First-principles data

crystal, case, functional, remark, upper bound on log10(k∞/s⁻¹) at 200 °C, upper bound on log10(k∞/s⁻¹) at 300 °C, upper bound on log10(k∞/s⁻¹) at 400 °C
gas-phase reaction ZnCl2(py) → ZnCl2 + pyridine, py: pyridine, a collision-limit estimate on ωB97M(2)//PBE0-D3(BJ), not checked against measurements, 5.3, 7.4, 8.9